DFT results

gas-phase dissociative ionization e⁻ + Ir(C5Me5)(CO) → Ir(CO) + C5Me5⁺ + 2 e⁻ by PBE0-D3(BJ)//ωB97X-D3(BJ) (remark: not checked against measurements; a ground state's spin is unsure) → thermodynamic energy threshold E_thr at 0 K 10.00 eV
amorphous InGaZnO4 (cooled at 3 K/ps), Zn atom (bonded to 4 O at 1.89 to 2.12 Å), defect-free, quenched sample 4 by r²SCAN with semicore states (remark: such values missed their lab check; a learned potential made the glass; the sign means little, as η is near 1) → nuclear quadrupole coupling constant C_Q of ⁶⁷Zn 32.5 MHz
an isolated pair of neutral Nb and Sn atoms, lowest electronic state found, classical scattering by the repulsive part of the potential, by centre-of-mass energy by scalar-relativistic Hartree-Fock (remark: not checked against measurements) → elastic momentum-transfer cross section Qm at 100 eV 5.48 Å², elastic momentum-transfer cross section Qm at 300 eV 3.38 Å², elastic momentum-transfer cross section Qm at 1000 eV 1.87 Å², elastic momentum-transfer cross section Qm at 3000 eV 1.01 Å²
SiH₃CH₂CHCH₂(ads) → SiH₂CH₂CHCH₂(ads) + H(ads) on Si-terminated RhSi(011) (MnP type, axes b < a < c) by harmonic transition-state theory on r²SCAN+rVV10//rev-vdW-DF2 (remark: the same calculation in rev-vdW-DF2 missed its lab check on barriers; it probably has a faster way to split; the saddle is mainly another motion than the bond's breaking) → log10 k_fwd (s⁻¹) at 200 °C 11.3, log10 k_fwd (s⁻¹) at 300 °C 11.5, log10 k_fwd (s⁻¹) at 400 °C 11.7, log10(k_rev/s⁻¹) at 300 °C, per site at unit coverages 0.8, log10 of the reaction probability per gas-surface collision at 300 °C 0.0
pseudomorphic Cu/Pt(100) by rev-vdW-DF2 (remark: the same calculation in r2SCAN+rVV10 missed its lab check on wetting) → formation energy per atom of monolayer 1 relative to the unstrained bulk metal (negative = wetting) -0.38 eV, energy change per atom on transferring metal from its unstrained bulk to monolayer 2 0.04 eV, energy change per atom on transferring metal from its unstrained bulk to monolayer 3 0.01 eV, energy per unit area to cover the bare substrate with one monolayer taken from the bulk metal -0.77 J m⁻², energy released per atom on forming the first monolayer from free gas-phase atoms (positive if exothermic) 3.97 eV, energy per film atom to move the first monolayer from on top of the substrate to just below its top layer 0.11 eV
β-Si₃N₄, P_Si–O_N pair, charge -2, on the N site with 3 Si at 1.73 Å, atom: Si with 1 O at 1.63 Å and 3 N at 1.73 to 1.75 Å, 1.6 Å from the defect by PBEsol ΔSCF on r²SCAN geometries (remark: such values missed their lab check; the frozen core may make Si's shifts 10 to 20% too large) → Si 2p core-electron binding energy shift (ΔCEBE) relative to the pristine lattice -0.51 eV
diamond cubic Si (Fd3̄m), Nᵢ–C_Si pair, charge +1, Cs symmetry, local vibrational mode: the 3rd highest of 5, mainly a stretch of Si-C by r²SCAN → Δω_harm (¹⁴N → ¹⁵N at the defect N) -1.3 cm^-1, harmonic isotope shift ν(¹³C) − ν(¹²C) for substitution of the defect C atom -21.3 cm^-1, Δω_harm (²⁸Si→³⁰Si, one Si at 1.69 Å from defect N) -4.2 cm^-1
H loss from cyclo[CH₂CH₂CH₂CH₂CH]* to the surface, giving cyclo[CH₂CH₂CH₂CHCH]* + H*, on Mo(111) by rev-vdW-DF2 → C-H bond length in the transition state (breaking bond) 1.58 angstrom, rigid-slab imaginary frequency at the first-order saddle point, given as a positive number 885 cm^-1, net atomic Bader charges summed over the adsorbate in the transition state -0.66 e, E_ZPE(TS) − E_ZPE(IS) -0.13 eV
CH₃CH₂C(O)CHCCHCHCH* → CH₃CHC(O)CHCCHCHCH* + H* on Ru(0001) by harmonic transition-state theory on r²SCAN+rVV10//rev-vdW-DF2 (remark: the same calculation in rev-vdW-DF2 missed its lab check on barriers) → log10 k_fwd (s⁻¹) at 200 °C 11.9, log10 k_fwd (s⁻¹) at 300 °C 12.0, log10 k_fwd (s⁻¹) at 400 °C 12.1, log10(k_rev/s⁻¹) at 300 °C, per site at unit coverages 5.9
the aqueous cleavage of the Si-N bond of Si(NHSiH3)2(OH)-NHSiH3 (a cluster model of silicon nitride) by water (helped by ethylenediamine), 3 further explicit waters, etchant at 1 mol/L, associative path by ωB97M-V/SMD//B3LYP-D4 (remark: this method missed its lab check; ωB97M-V's Si-N barriers are far below those from measured etch rates) → activation free energy at 25 °C (largest rise from the reactants or any earlier minimum) 63.4 kJ/mol, base-10 logarithm of the per-bond Eyring rate in s⁻¹ at 25 °C and an etchant concentration of 1 mol L⁻¹ 1.7, log_10 of the per-bond second-order Eyring rate constant (M⁻¹ s⁻¹) at 25 °C in the dilute limit 1.7
Σ = 17 [001] symmetrical tilt boundary on the (530) plane of b.c.c. W by PBEsol (remark: the same calculation in r2SCAN missed its lab check) → specific grain boundary energy 2.651 J m⁻²
amorphous MoO₃ with 4.1 × 10¹⁴ OH/cm² (model of Mo native oxide), reaction Ru(C6H6)(chd) → Ru(C6H6)* + chd (Ru(C6H6)(chd) = (benzene)(1,3-cyclohexadiene)ruthenium), surface cell area 1.46 nm² by rev-vdW-DF2//r²SCAN+rVV10 (remark: not checked against measurements; one patch of a glass that a learned potential made) → reaction energy between isolated reactants and isolated products -0.30 eV
AlN(0001) with NH₃ adsorbed on a quarter of the first-layer Al atoms and NH₂ on all the others, F atom (in C4HF5; bonded to C; F-C 1.32 Å; one of 2 alike) of reacted hexafluorobutadiene (split into C4HF5 (with H from the slab, on N) and F (with no bond to the surface)), surface coverage 1.00 nm⁻² by HSE06 ΔSCF on r²SCAN+rVV10 geometries (remark: not checked against measurements; the slab has an unscreened polarization field; other products may be lower) → F 1s core-level binding energy shift ΔEB referenced to F in the 1.31 Å F–C bond of the free C₄F₆ molecule -2.90 eV
wurtzite AlN with Mg on 16.7% of the cation sites and Si on 16.7% of the cation sites, (0001) film at -2% biaxial strain, one quasi-random Al32Mg8Si8N48 cell, single domain by r²SCAN+rVV10 (remark: this method missed its lab check) → clamped-film piezoelectric coefficient d33,f along the film normal 2.71 pm/V
gas-phase ion-pair formation e⁻ + CH2SiMe3 → CH3Si(CH2)CH3⁺ + CH3⁻ + e⁻, parent molecule: trimethylsilylmethyl radical by B2GP-PLYP-D3(BJ)//ωB97X-D3(BJ) (remark: not checked against measurements) → thermodynamic energy threshold E_thr at 0 K 9.93 eV
Sn-substituted anatase TiO₂ (7 Sn on Ti sites per 8 formula units), one special quasirandom structure, stress-free, space group P4̄2m, axes of the ideal anatase cell ordered a ≤ b by PBEsol (remark: the same calculation in r2SCAN+rVV10 missed its lab check) → soft-mode wavenumber along a 241 cm^-1, frequency of the b-polarised soft phonon 241 cm^-1, polar soft-mode frequency ωSM along c 429 cm^-1, Δε_soft/ε_ion along a 0.27, soft-mode dielectric strength normalised to the sum over all polar phonons (E ∥ b) 0.27, relative contribution of the soft mode to the lattice dielectric constant along c 0.87